Calculated properties

LDA predicts that SnSiC (space group #164) (uniaxially strained by +3% along [1-100]) has a density of states within about 0.2 eV of the Fermi energy of 0.112 states/eV per atom.